[r2SCAN meta-GGA] A-site-ordered perovskite LaCu3Ru4O12: E_f = -1.38 eV/atom
[r2SCAN+U] CuMn2F9 [P-3m1]: volume = 13.6 Å³/atom
[HSE06 hybrid DFT] ScV2O6 [Cm] (remark: the magnetic order is undecided): max. atomic moment = 0.69 Bohr magnetons, saturation magnetisation μ_0M_s = 0.10 T, E(lowest non-FM order) − E(FM) = 0.0 meV per magnetic atom
[r2SCAN meta-GGA] Mn5Al2B2 [Cmce]: E_f = -0.25 eV/atom
[r2SCAN meta-GGA] Mn6NiPdN2 [P4/mmm]: shear modulus = 80 GPa, E-modulus = 201 GPa
[r2SCAN meta-GGA] Fe13Pt3 [Pm-3m], (111) slab: surface energy γ = 2.42 J m-2
[r2SCAN+rVV10] germanium ditelluride (GeTe2) [P-3m1]: volume = 27.1 Å³/atom
[AFQMC on cohesion (with the RPA's size correction)] CaYBiSe4 [P2/m]: auxiliary-field QMC cohesive energy E_coh = 4.29 eV/atom, correlation fraction of the cohesive energy (E_coh^corr/E_coh) = 40 %
[r2SCAN+rVV10] barium bromoiodide (BaIBr) [Pnma]: E_f = -2.37 eV/atom
[a photovoltaic cell's simulation (drift-diffusion, with HSE06's gap and AMSET on r2SCAN's bands)] Ag2BeSnTe4 [I-4], light: 520, lifetime: 1, gap: HSE06, bands: semilocal: optical-to-electrical conversion efficiency under 520 nm laser irradiation = 17.0 %, PV cell open circuit voltage under laser light (λ = 520 nm) = 0.57 V, short-circuit responsivity under a 520 nm laser = 399 mA/W, FF under 520 nm laser irradiation = 75 %
[r2SCAN meta-GGA] perovskite lanthanum yttrium oxide: shear modulus = 65 GPa, E-modulus = 170 GPa
[r2SCAN meta-GGA] LuThSe2 [R-3m]: crystal density = 9.68 g cm⁻³, ΔE vs. competing phases = 13 meV/atom, atomization energy per atom = 5.59 eV/atom, DOS at the Fermi level = 0.55 per eV per atom
[r2SCAN meta-GGA] hexagonal Mn5Si3 [P63/mcm]: shear modulus = 89 GPa, E-modulus = 222 GPa
[r2SCAN meta-GGA] MnTi2S6 [P-3m1]: crystal density = 3.18 g cm⁻³, ΔE vs. competing phases = 1 meV/atom, atomization energy per atom = 4.63 eV/atom
[r2SCAN meta-GGA] CsLi2(OH)3 [Cmcm]: shear modulus = 10 GPa, E-modulus = 27 GPa
[r2SCAN+rVV10] CdIn4Sb4S [Cm]: E_f = -0.28 eV/atom
[r2SCAN+rVV10] Rb7NbAs4 [Pmn21]: K0 = 17 GPa
[r2SCAN meta-GGA] PbZn2F6 [P-31m]: E_f = -2.57 eV/atom
[derived from the RPA on the spins' coupling (on r2SCAN+U's orbitals)] UMoO5 [Pcca]: ΔE_RPA = E(FM) − E(lowest antiparallel order) = 3 meV per magnetic atom
[r2SCAN meta-GGA] Ag6MgF12 [R-3]: crystal density = 5.58 g cm⁻³, ΔE vs. competing phases = 25 meV/atom, atomization energy per atom = 3.21 eV/atom, DOS at the Fermi level = 0.33 per eV per atom
[HSE06 hybrid DFT] orthorhombic zinc silicon nitride [Pna21]: E_f = -0.88 eV/atom
[r2SCAN meta-GGA] Ca2IrIn8 [P4/mmm], (101) slab: surface energy γ = 0.78 J m-2
[r2SCAN+U] La5Mo4O16 [P1]: volume = 13.3 Å³/atom
[r2SCAN+U] BaTa2V2O11 [R-3m]: crystal density = 5.13 g cm⁻³, ΔE vs. competing phases = -20 meV/atom
[r2SCAN meta-GGA] CdCr2Te4 [Fd-3m]: max. atomic moment = 3.18 Bohr magnetons, saturation magnetisation μ_0M_s = 0.35 T, E(lowest non-FM order) − E(FM) = 18 meV per magnetic atom
[r2SCAN+rVV10] BaMnSe3 [C2/c]: total magnetic moment per atom = 0.00 μ_B/atom
[r2SCAN meta-GGA] Sr2Al3Si [Pmm2], (111) slab: surface energy γ = 0.84 J m-2
[HSE06 hybrid DFT] Rb2Cu2Cl5 [Ima2]: E_f = -1.30 eV/atom
[r2SCAN+U] Fe5SiO8 [R3m], species: O2: energy released on O2 uptake = 4.91 eV per molecule, O2 mass uptake (step 1) = 2.6 %
[r2SCAN meta-GGA] Nb2V3Si [P63/mmc]: volume = 14.7 Å³/atom
[r2SCAN+rVV10] ZnSnSbP [I212121], (121) slab: surface energy γ = 0.68 J m-2
[r2SCAN meta-GGA] K2HgSnTe4 [I-42m]: K0 = 18 GPa